Computed values

| crystal | case | theory | remark | result |
|---|---|---|---|---|
| amorphous InGaZnO_x (In/Ga/Zn molar ratio 5/1/6) | O atom (bonded to 2 In and 2 Zn; 3.29 Å from the defect) at interstitial H (charge -1; as a hydroxyl; nearest metals Zn at 2.4 Å, Zn at 2.5 Å, In at 2.7 Å, Zn at 2.9 Å and Zn at 3.3 Å) | r2SCAN meta-GGA | not checked against measurements; a learned potential made the glass; it may ionize in a larger cell; metals trap two of the electrons, and in HSE06 such forms are almost never as stable as charge +1; without the cell's charged background, about 0.2 eV higher per unit of positive charge; with the core hole its sign may differ | O 1s BE shift (initial state only) vs. mean O BE of the defect-free film 0.61 eV; initial-state contribution to the O 1s binding energy shift, referenced to the same atom with no defect present 0.07 eV |
| amorphous In-Ga-Zn oxide (In:Ga:Zn = 1:1:2) | O atom (bonded to 2 In, 1 Ga and 1 Zn; 3.94 Å from the defect) at an O vacancy holding one H (charge +1; as H on metal; the missing O was bonded to 1 In, 1 Ga and 2 Zn; nearest metals Zn at 1.9 Å, Zn at 1.9 Å, In at 2.3 Å, Ga at 2.9 Å and Ga at 3.6 Å) | r2SCAN meta-GGA | not checked against measurements; a learned potential made the glass; without the cell's charged background, about 0.2 eV higher per unit of positive charge; with the core hole its sign may differ | O 1s BE shift (initial state only) vs. mean O BE of the defect-free film 0.26 eV; initial-state contribution to the O 1s binding energy shift, referenced to the same atom with no defect present 0.07 eV |
| amorphous InGaZnO₄ (a-InGaZnO₄) | O atom (bonded to 2 In, 1 Ga and 1 Zn; 3.01 Å from the defect) at an O vacancy holding one H (charge -1; as H on metal; the missing O was bonded to 3 In and 1 Ga; nearest metals In at 2.1 Å, In at 2.3 Å, Ga at 2.4 Å, In at 2.6 Å and Ga at 3.7 Å) | r2SCAN meta-GGA | not checked against measurements; a learned potential made the glass; metals trap two of the electrons, and in HSE06 such forms are almost never as stable as charge +1; without the cell's charged background, about 0.2 eV higher per unit of positive charge; with the core hole its sign may differ | O 1s BE shift (initial state only) vs. mean O BE of the defect-free film 0.46 eV; initial-state contribution to the O 1s binding energy shift, referenced to the same atom with no defect present 0.08 eV |
| amorphous In-Zn-O with In:Zn = 2:1 | O atom (bonded to 3 In and 1 Zn; 2.33 Å from the defect) at an O vacancy (charge +2; the missing O was bonded to 3 In and 1 Zn; nearest metals Zn at 1.9 Å, In at 2.3 Å, In at 2.6 Å, In at 2.7 Å and In at 3.2 Å) | r2SCAN meta-GGA | not checked against measurements; a learned potential made the glass; without the cell's charged background, about 0.2 eV higher per unit of positive charge; with the core hole its sign may differ | O 1s BE shift (initial state only) vs. mean O BE of the defect-free film 0.48 eV; initial-state contribution to the O 1s binding energy shift, referenced to the same atom with no defect present 0.40 eV |
| amorphous In-Ga-O with In:Ga = 1:5 | interstitial H (charge +1) | r2SCAN meta-GGA | not checked against measurements; a learned potential made the glass; without the cell's charged background, about 0.2 eV higher per unit of positive charge; with the core hole its sign may differ; some sites include a lasting rearrangement of the glass | initial-state O 1s BE shift (avg. over non-OH O within 4 Å of the defect vs. same atoms without it, avg. of 8 sites) 0.14 eV; initial-state O 1s BE shift (avg. over non-OH O within 4 Å of the defect vs. same atoms without it, min. of 8 sites) 0.07 eV; initial-state O 1s binding energy shift (averaged over non-hydroxyl O within 4 Å of the defect, relative to the same atoms in the defect-free structure, maximum of 8 sites) 0.23 eV |
| amorphous In-Ga-Zn oxide (In:Ga:Zn = 2:1:1) | O atom (bonded to 3 In; to 4 In without the defect; 3.04 Å from the defect) at an O vacancy holding one H (charge -1; as H on metal; the missing O was bonded to 3 In and 1 Zn; nearest metals Ga at 1.6 Å, In at 1.7 Å, In at 2.4 Å, Zn at 3.0 Å and In at 3.6 Å) | r2SCAN meta-GGA | not checked against measurements; a learned potential made the glass; metals trap two of the electrons, and in HSE06 such forms are almost never as stable as charge +1; without the cell's charged background, about 0.2 eV higher per unit of positive charge; with the core hole its sign may differ | O 1s BE shift (initial state only) vs. mean O BE of the defect-free film -0.24 eV; initial-state contribution to the O 1s binding energy shift, referenced to the same atom with no defect present -0.11 eV |
| amorphous InGaZnO_x (In/Ga/Zn molar ratio 1/3/6) | O atom (bonded to 1 In, 1 Ga and 2 Zn; 3.41 Å from the defect) at interstitial H (charge -1; as a hydroxyl; nearest metals Zn at 2.4 Å, Zn at 2.4 Å, Zn at 2.6 Å, Ga at 2.7 Å and Ga at 2.8 Å) | r2SCAN meta-GGA | not checked against measurements; a learned potential made the glass; metals trap two of the electrons, and in HSE06 such forms are almost never as stable as charge +1; includes a lasting rearrangement of the glass; without the cell's charged background, about 0.2 eV higher per unit of positive charge; with the core hole its sign may differ | O 1s BE shift (initial state only) vs. mean O BE of the defect-free film 0.01 eV; initial-state contribution to the O 1s binding energy shift, referenced to the same atom with no defect present -0.20 eV |
| amorphous In-Ga-O with In:Ga = 3:1 | O atom (bonded to 2 In and 2 Ga; 3.83 Å from the defect) at interstitial H (charge -1; as H on metal; nearest metals In at 1.8 Å, In at 2.2 Å, In at 2.5 Å, In at 3.0 Å and In at 3.1 Å) | r2SCAN meta-GGA | not checked against measurements; a learned potential made the glass; usually not the lowest form at this charge; without the cell's charged background, about 0.2 eV higher per unit of positive charge; with the core hole its sign may differ | O 1s BE shift (initial state only) vs. mean O BE of the defect-free film 0.50 eV; initial-state contribution to the O 1s binding energy shift, referenced to the same atom with no defect present 0.08 eV |
| amorphous In-Ga-O with In:Ga = 2:1 | O atom (bonded to 2 In and 1 Ga; 2.22 Å from the defect) at interstitial H (charge -1; as a hydroxyl; nearest metals In at 2.4 Å, In at 2.5 Å, In at 2.6 Å, Ga at 2.8 Å and In at 3.1 Å) | r2SCAN meta-GGA | not checked against measurements; a learned potential made the glass; the structure isn't a minimum in HSE06; it may ionize in a larger cell; metals trap two of the electrons, and in HSE06 such forms are almost never as stable as charge +1; without the cell's charged background, about 0.2 eV higher per unit of positive charge; with the core hole its sign may differ | O 1s BE shift (initial state only) vs. mean O BE of the defect-free film -0.51 eV; initial-state contribution to the O 1s binding energy shift, referenced to the same atom with no defect present -0.15 eV |
| amorphous InGaZnO_x (In/Ga/Zn molar ratio 1/3/2) | O atom (bonded to 2 Ga and 1 Zn; 3.06 Å from the defect) at an O vacancy holding one H (charge +1; as H on metal; the missing O was bonded to 2 Ga and 1 Zn; nearest metals Ga at 1.7 Å, Zn at 1.9 Å, Ga at 2.1 Å, Ga at 2.9 Å and In at 3.5 Å) | r2SCAN meta-GGA | not checked against measurements; a learned potential made the glass; without the cell's charged background, about 0.2 eV higher per unit of positive charge; with the core hole its sign may differ | O 1s BE shift (initial state only) vs. mean O BE of the defect-free film 0.31 eV; initial-state contribution to the O 1s binding energy shift, referenced to the same atom with no defect present -0.10 eV |
| amorphous InGaZnO_x (In/Ga/Zn molar ratio 1/2/1) | O atom (bonded to 1 In and 3 Zn; 3.19 Å from the defect) at an O vacancy holding one H (charge +1; as H on metal; the missing O was bonded to 1 In, 1 Ga and 1 Zn; nearest metals Ga at 1.7 Å, Zn at 1.9 Å, In at 2.9 Å, Zn at 3.5 Å and Ga at 3.5 Å) | r2SCAN meta-GGA | not checked against measurements; a learned potential made the glass; includes a lasting rearrangement of the glass; without the cell's charged background, about 0.2 eV higher per unit of positive charge; with the core hole its sign may differ | O 1s BE shift (initial state only) vs. mean O BE of the defect-free film 0.09 eV; initial-state contribution to the O 1s binding energy shift, referenced to the same atom with no defect present 0.01 eV |
| amorphous Ga-Zn-O with Ga:Zn = 5:1 | O atom (bonded to 2 Ga and 1 Zn; 3.76 Å from the defect) at an O vacancy holding one H (charge -1; as H on metal; the missing O was bonded to 3 Ga; nearest metals Ga at 1.5 Å, Ga at 1.7 Å, Ga at 1.9 Å, Ga at 3.3 Å and Ga at 3.5 Å) | r2SCAN meta-GGA | not checked against measurements; a learned potential made the glass; metals trap two of the electrons, and in HSE06 such forms are almost never as stable as charge +1; without the cell's charged background, about 0.2 eV higher per unit of positive charge; with the core hole its sign may differ | O 1s BE shift (initial state only) vs. mean O BE of the defect-free film -0.16 eV; initial-state contribution to the O 1s binding energy shift, referenced to the same atom with no defect present -0.05 eV |
| amorphous InGaZnO_x (In/Ga/Zn molar ratio 2/1/2) | O atom (bonded to 1 Ga and 2 Zn; 3.64 Å from the defect) at interstitial H (charge +1; as a hydroxyl; nearest metals Ga at 2.4 Å, In at 2.4 Å, In at 2.7 Å, Zn at 2.8 Å and Zn at 3.0 Å) | r2SCAN meta-GGA | not checked against measurements; a learned potential made the glass; without the cell's charged background, about 0.2 eV higher per unit of positive charge; with the core hole its sign may differ | O 1s BE shift (initial state only) vs. mean O BE of the defect-free film -0.15 eV; initial-state contribution to the O 1s binding energy shift, referenced to the same atom with no defect present 0.24 eV |
| amorphous In-Ga-O with In:Ga = 1:2 | O atom (bonded to 2 In and 2 Ga; 2.99 Å from the defect) at interstitial H (charge -1; as a hydroxyl; nearest metals In at 2.6 Å, In at 2.7 Å, Ga at 2.9 Å, Ga at 3.0 Å and Ga at 3.2 Å) | r2SCAN meta-GGA | not checked against measurements; a learned potential made the glass; metals trap two of the electrons, and in HSE06 such forms are almost never as stable as charge +1; includes a lasting rearrangement of the glass; without the cell's charged background, about 0.2 eV higher per unit of positive charge; with the core hole its sign may differ | O 1s BE shift (initial state only) vs. mean O BE of the defect-free film 0.23 eV; initial-state contribution to the O 1s binding energy shift, referenced to the same atom with no defect present 0.03 eV |
| amorphous In-Ga-Zn oxide (In:Ga:Zn = 4:1:1) | O atom (bonded to 1 In, 1 Ga and 2 Zn; 2.64 Å from the defect) at an O vacancy holding one H (charge +1; as H on metal; the missing O was bonded to 3 In and 1 Ga; nearest metals In at 2.1 Å, Ga at 2.2 Å, In at 2.3 Å, In at 2.7 Å and Zn at 3.0 Å) | r2SCAN meta-GGA | not checked against measurements; a learned potential made the glass; without the cell's charged background, about 0.2 eV higher per unit of positive charge; with the core hole its sign may differ | O 1s BE shift (initial state only) vs. mean O BE of the defect-free film 0.56 eV; initial-state contribution to the O 1s binding energy shift, referenced to the same atom with no defect present 0.34 eV |
| amorphous In-Zn-O with In:Zn = 5:1 | O atom (bonded to 3 In and 1 Zn; 3.88 Å from the defect) at an O vacancy (charge +2; the missing O was bonded to 4 In and 1 Zn; nearest metals Zn at 2.2 Å, In at 2.5 Å, In at 2.6 Å, In at 2.7 Å and In at 2.8 Å) | r2SCAN meta-GGA | not checked against measurements; a learned potential made the glass; without the cell's charged background, about 0.2 eV higher per unit of positive charge; with the core hole its sign may differ | O 1s BE shift (initial state only) vs. mean O BE of the defect-free film 0.47 eV; initial-state contribution to the O 1s binding energy shift, referenced to the same atom with no defect present 0.14 eV |
| amorphous Ga-Zn-O with Ga:Zn = 2:1 | O atom (bonded to 2 Ga and 1 Zn; 3.10 Å from the defect) at interstitial H (charge +1; as a hydroxyl; nearest metals Ga at 2.4 Å, Zn at 2.5 Å, Ga at 2.7 Å, Ga at 2.8 Å and Zn at 2.8 Å) | r2SCAN meta-GGA | not checked against measurements; a learned potential made the glass; without the cell's charged background, about 0.2 eV higher per unit of positive charge; with the core hole its sign may differ | O 1s BE shift (initial state only) vs. mean O BE of the defect-free film 0.45 eV; initial-state contribution to the O 1s binding energy shift, referenced to the same atom with no defect present 0.15 eV |
| amorphous In-Zn-O with In:Zn = 1:2 | O atom (bonded to 1 In and 3 Zn; 3.15 Å from the defect) at an O vacancy (charge +2; the missing O was bonded to 1 In and 3 Zn; nearest metals In at 2.3 Å, Zn at 2.4 Å, Zn at 2.5 Å, Zn at 2.7 Å and Zn at 3.3 Å) | r2SCAN meta-GGA | not checked against measurements; a learned potential made the glass; without the cell's charged background, about 0.2 eV higher per unit of positive charge; with the core hole its sign may differ | O 1s BE shift (initial state only) vs. mean O BE of the defect-free film 0.55 eV; initial-state contribution to the O 1s binding energy shift, referenced to the same atom with no defect present 0.00 eV |
| amorphous InGaZnO_x (In/Ga/Zn molar ratio 2/1/3) | O atom (bonded to 2 In, 1 Ga and 2 Zn; to 1 In, 1 Ga and 2 Zn without the defect; 3.50 Å from the defect) at an O vacancy holding one H (charge -1; as H on metal; the missing O was bonded to 1 In, 1 Ga and 2 Zn; nearest metals In at 1.9 Å, Ga at 1.9 Å, Zn at 2.4 Å, Zn at 2.4 Å and Zn at 3.4 Å) | r2SCAN meta-GGA | not checked against measurements; a learned potential made the glass; it may ionize in a larger cell; metals trap two of the electrons, and in HSE06 such forms are almost never as stable as charge +1; without the cell's charged background, about 0.2 eV higher per unit of positive charge; with the core hole its sign may differ | O 1s BE shift (initial state only) vs. mean O BE of the defect-free film 0.07 eV; initial-state contribution to the O 1s binding energy shift, referenced to the same atom with no defect present -0.41 eV |
| amorphous In-Ga-O with In:Ga = 1:1 | O atom (bonded to 2 In and 1 Ga; 2.80 Å from the defect) at an O vacancy (charge 0; the missing O was bonded to 3 Ga; nearest metals Ga at 1.5 Å, Ga at 1.7 Å, Ga at 2.5 Å, In at 3.0 Å and Ga at 3.3 Å) | r2SCAN meta-GGA | not checked against measurements; a learned potential made the glass; with the core hole its sign may differ | O 1s BE shift (initial state only) vs. mean O BE of the defect-free film -0.05 eV; initial-state contribution to the O 1s binding energy shift, referenced to the same atom with no defect present 0.39 eV |
| amorphous InGaZnO_x (In/Ga/Zn molar ratio 1/1/4) | O atom (bonded to 4 Zn; to 1 In and 3 Zn without the defect; 3.36 Å from the defect) at interstitial H (charge -1; as a hydroxyl; nearest metals Zn at 2.5 Å, In at 2.5 Å, Zn at 2.6 Å, Zn at 2.6 Å and In at 2.7 Å) | r2SCAN meta-GGA | not checked against measurements; a learned potential made the glass; it may ionize in a larger cell; metals trap two of the electrons, and in HSE06 such forms are almost never as stable as charge +1; includes a lasting rearrangement of the glass; without the cell's charged background, about 0.2 eV higher per unit of positive charge; with the core hole its sign may differ | O 1s BE shift (initial state only) vs. mean O BE of the defect-free film -0.24 eV; initial-state contribution to the O 1s binding energy shift, referenced to the same atom with no defect present -0.01 eV |
| amorphous In-Ga-Zn oxide (In:Ga:Zn = 5:1:3) | O atom (bonded to 1 In, 1 Ga and 2 Zn; 3.95 Å from the defect) at an O vacancy holding two H (charge +2; as one H on metal and a hydroxyl; the missing O was bonded to 2 In and 1 Zn; nearest metals In at 2.0 Å, In at 2.1 Å, Zn at 2.3 Å, In at 3.2 Å and Zn at 3.3 Å) | r2SCAN meta-GGA | not checked against measurements; a learned potential made the glass; without the cell's charged background, about 0.2 eV higher per unit of positive charge; with the core hole its sign may differ | O 1s BE shift (initial state only) vs. mean O BE of the defect-free film -0.16 eV; initial-state contribution to the O 1s binding energy shift, referenced to the same atom with no defect present 0.06 eV |
| amorphous InGaZnO_x (In/Ga/Zn molar ratio 3/1/1) | O atom (bonded to 4 In; 2.89 Å from the defect) at an O vacancy holding two H (charge +2; as one H on metal and a hydroxyl; the missing O was bonded to 3 In and 1 Ga; nearest metals Ga at 1.7 Å, In at 2.3 Å, In at 2.6 Å, In at 2.9 Å and In at 3.3 Å) | r2SCAN meta-GGA | not checked against measurements; a learned potential made the glass; without the cell's charged background, about 0.2 eV higher per unit of positive charge; with the core hole its sign may differ | O 1s BE shift (initial state only) vs. mean O BE of the defect-free film -0.13 eV; initial-state contribution to the O 1s binding energy shift, referenced to the same atom with no defect present -0.10 eV |
| amorphous In2O3 | O atom (bonded to 3 In; 2.41 Å from the defect) at an O vacancy (charge 0; the missing O was bonded to 4 In; nearest metals In at 1.8 Å, In at 2.2 Å, In at 2.9 Å, In at 3.0 Å and In at 3.1 Å) | r2SCAN meta-GGA | not checked against measurements; a learned potential made the glass; it may ionize in a larger cell; includes a lasting rearrangement of the glass; with the core hole its sign may differ | O 1s BE shift (initial state only) vs. mean O BE of the defect-free film -0.07 eV; initial-state contribution to the O 1s binding energy shift, referenced to the same atom with no defect present 0.13 eV |
| amorphous InGaZnO_x (In/Ga/Zn molar ratio 3/1/2) | O atom (bonded to 3 In and 1 Zn; 2.72 Å from the defect) at interstitial H (charge -1; as a hydroxyl; nearest metals Zn at 2.4 Å, Zn at 2.4 Å, Zn at 2.5 Å, In at 2.8 Å and In at 2.9 Å) | r2SCAN meta-GGA | not checked against measurements; a learned potential made the glass; metals trap two of the electrons, and in HSE06 such forms are almost never as stable as charge +1; without the cell's charged background, about 0.2 eV higher per unit of positive charge; with the core hole its sign may differ | O 1s BE shift (initial state only) vs. mean O BE of the defect-free film 0.07 eV; initial-state contribution to the O 1s binding energy shift, referenced to the same atom with no defect present -0.31 eV |
| amorphous In-Ga-Zn oxide (In:Ga:Zn = 3:2:1) | O atom (bonded to 3 In and 1 Ga; 3.95 Å from the defect) at interstitial H (charge -1; as a hydroxyl; nearest metals Ga at 2.4 Å, Zn at 2.6 Å, In at 2.7 Å, Ga at 2.8 Å and In at 2.9 Å) | r2SCAN meta-GGA | not checked against measurements; a learned potential made the glass; it may ionize in a larger cell; metals trap two of the electrons, and in HSE06 such forms are almost never as stable as charge +1; without the cell's charged background, about 0.2 eV higher per unit of positive charge; with the core hole its sign may differ | O 1s BE shift (initial state only) vs. mean O BE of the defect-free film 0.81 eV; initial-state contribution to the O 1s binding energy shift, referenced to the same atom with no defect present 0.14 eV |
| amorphous InGaZnO_x (In/Ga/Zn molar ratio 1/4/1) | O atom (neighbours Ga at 1.85 Å (which has 3 O), Zn at 1.95 Å (4 O), In at 2.06 Å (6 O); 3.23 Å from the defect) at an O vacancy (charge 0; the missing O was bonded to 3 Ga; nearest metals Ga at 1.4 Å, Ga at 1.6 Å, Ga at 2.1 Å, Ga at 2.8 Å and Ga at 3.4 Å) | r2SCAN meta-GGA | not checked against measurements; a learned potential made the glass; with the core hole its sign may differ | O 1s BE shift (initial state only) vs. mean O BE of the defect-free film -0.94 eV; initial-state contribution to the O 1s binding energy shift, referenced to the same atom with no defect present -0.80 eV |
| amorphous In-Zn-O with In:Zn = 1:1 | O atom (bonded to 2 In and 2 Zn; 2.68 Å from the defect) at an O vacancy (charge +2; the missing O was bonded to 1 In and 3 Zn; nearest metals Zn at 2.3 Å, Zn at 2.3 Å, Zn at 2.5 Å, In at 2.5 Å and Zn at 3.0 Å) | r2SCAN meta-GGA | not checked against measurements; a learned potential made the glass; without the cell's charged background, about 0.2 eV higher per unit of positive charge; with the core hole its sign may differ | O 1s BE shift (initial state only) vs. mean O BE of the defect-free film 0.80 eV; initial-state contribution to the O 1s binding energy shift, referenced to the same atom with no defect present 0.85 eV |
| amorphous InGaZnO_x (In/Ga/Zn molar ratio 10/1/1) | O atom (bonded to 4 In; 2.82 Å from the defect) at interstitial H (charge -1; as H on metal; nearest metals In at 1.9 Å, In at 2.3 Å, In at 2.9 Å, Ga at 3.1 Å and Ga at 3.4 Å) | r2SCAN meta-GGA | not checked against measurements; a learned potential made the glass; usually not the lowest form at this charge; without the cell's charged background, about 0.2 eV higher per unit of positive charge; with the core hole its sign may differ | O 1s BE shift (initial state only) vs. mean O BE of the defect-free film -0.19 eV; initial-state contribution to the O 1s binding energy shift, referenced to the same atom with no defect present -0.03 eV |